Computed values

Calculations on (cyclopentadienyl)tris(dimethylamido)zirconium adsorbed on a full inhibitor layer of (dimethylamino)trimethylsilane (bound by SiMe3(NMe2) → SiC5H14N* + ½ H2; 2.0 per nm²), less one molecule per cell, on bare tungsten(110) (1.48 nm² supercell) with optB88-vdW//r2SCAN+rVV10 (remark: not checked against measurements) yield an adsorption energy for molecular (undissociated) adsorption, negative if favourable of -1.79 eV. Calculations on the reaction O-H* + MoO2(acac)2 → O-MoO2(acac)* + Hacac (MoO2(acac)2 = bis(acetylacetonato)dioxomolybdenum) at a full inhibitor layer of aniline (bound by aniline + OH* → C6H6N* + H2O; 4.5 per nm²) on amorphous Al2O3 with 7.2×10¹⁴ OH/cm² (1.11 nm² supercell) with HSE06-D3(BJ)//r2SCAN+rVV10 (remark: not checked against measurements; a surface atom is drawn up, over an unknown barrier; crowded by its periodic images; from a constrained structure, not a true saddle; one patch of a glass that a learned potential made; the slab has a lower form) yield an activation energy E_a referenced to the adsorbed state of 5.61 eV. Calculations on the reaction [C7H8N]* + HfCl4 → Cl* + [C7H8N]HfCl3 at a full inhibitor layer of p-toluidine (bound by toluidine → C7H8N* + ½ H2; 4.0 per nm²) on bare copper(111) (surface cell area 1.48 nm², p = 10 Pa) with transition-state theory on optB88-vdW//r2SCAN+rVV10 (remark: not checked against measurements; from a constrained structure, not a true saddle; the separated products may be too high; the top may be a constrained point on the way into the layer; with estimated vibrations) yield a log10(r_net / s⁻¹) per site at 150 °C, competing reactions neglected of -2.4, a log10(r_net / s⁻¹) per site at 250 °C, competing reactions neglected of -2.1 and a log10(r_net / s⁻¹) per site at 350 °C, competing reactions neglected of -1.8. Calculations on Mo(CO)6 adsorbed on a full inhibitor layer of octylphosphonic acid (bound by OctPO3H2 + NH2* → PC8H18O3* + NH3; 4.3 per nm²) on a-Si3N4 slab terminated by NH2 (4.3 nm⁻²) and NH (4.3 nm⁻²) (1.16 nm² supercell) with transition-state theory on optB88-vdW//r2SCAN+rVV10 (remark: not checked against measurements; one patch of a glass that a learned potential made; the slab has a lower form; with estimated vibrations) yield an Arrhenius activation energy for molecular desorption (250 °C) of 0.52 eV, a base-10 logarithm of the rate constant for desorption of the intact molecule in s⁻¹ at 150 °C of 10.2, a base-10 logarithm of the rate constant for desorption of the intact molecule in s⁻¹ at 250 °C of 11.4 and a base-10 logarithm of the rate constant for desorption of the intact molecule in s⁻¹ at 350 °C of 12.2. Calculations on the reaction Mo(cht)(CO)3 → C10H7MoO3* + H* (by C-H scission, on the surface's metal atoms; Mo(cht)(CO)3 = tricarbonyl(cycloheptatriene)molybdenum) at a full inhibitor layer of trimethoxy(propyl)silane (bound by Si(nPr)(OMe)3 → SiC5H13O2* + CH3O*; 1.7 per nm²), less one molecule per cell, on pristine (100) surface of TiN (surface cell area 1.78 nm², p = 10 Pa) with transition-state theory on r2SCAN+rVV10 (remark: not checked against measurements; from a constrained structure, not a true saddle; with estimated vibrations) yield a log10 of the frequency factor for reaction of the adsorbed molecule in s⁻¹ at 250 °C of 13.1 and a log10 of the forward rate constant from the adsorbed state (s⁻¹) at 250 °C of -5.1. Calculations on the reaction HfCpCl3 → Hf(C5H5)Cl2* + Cl* (HfCpCl3 = trichloro(cyclopentadienyl)hafnium) on bare cobalt(0001) (0.84 nm² supercell) with r2SCAN+rVV10 yield an atoms-in-molecules (AIM) charge of the reacting Hf atom at the transition state of 2.01 e and an atoms-in-molecules (AIM) charge of the reacting Cl atom at the transition state of -0.62 e. Calculations on bis(ethylcyclopentadienyl)ruthenium adsorbed on a full inhibitor layer of butanethiol (bound by BuSH → C4H9S* + H*; 0.7 per nm²) on amorphous SiO2 after drying, with exposed, strained Si and a free OH coverage of 1.4 per nm² (surface cell area 1.45 nm², p = 10 Pa) with transition-state theory on r2SCAN+rVV10 (remark: not checked against measurements; one patch of a glass that a learned potential made; the slab has a lower form; with estimated vibrations) yield a log10 of the equilibrium site occupancy (fraction of sites) by the intact molecule at 250 °C, neglecting reactions of -5.7. With transition-state theory on rev-vdW-DF2//r2SCAN+rVV10, we obtain for Si(NCO)4 adsorbed on bare ruthenium(0001) (1.01 nm² supercell) (remark: this method missed its lab check on desorption) an Arrhenius activation energy for molecular desorption (250 °C) of 2.41 eV, a base-10 logarithm of the rate constant for desorption of the intact molecule in s⁻¹ at 150 °C of -5.8, a base-10 logarithm of the rate constant for desorption of the intact molecule in s⁻¹ at 250 °C of -0.3, a base-10 logarithm of the rate constant for desorption of the intact molecule in s⁻¹ at 350 °C of 3.4 and a base-10 logarithm of the rate constant for desorption of the intact molecule in s⁻¹ at 450 °C of 6.1. With optB88-vdW//r2SCAN+rVV10, we obtain for 1-octanethiol adsorbed on amorphous HfO2 with 6.7×10¹⁴ OH/cm² (2.39 nm² supercell) (remark: not checked against measurements; one patch of a glass that a learned potential made) an adsorption energy for molecular (undissociated) adsorption, negative if favourable of -1.67 eV. With rev-vdW-DF2//r2SCAN+rVV10, we obtain for tricarbonyl(cycloheptatriene)molybdenum adsorbed on a full inhibitor layer of acetic acid (bound by AcOH → C2H3O* + O* + ½ H2; 3.9 per nm²), less one molecule per cell, on bare Mo(110) (1.54 nm² cell) (remark: not checked against measurements) an adsorption energy for molecular (undissociated) adsorption, negative if favourable of -1.49 eV.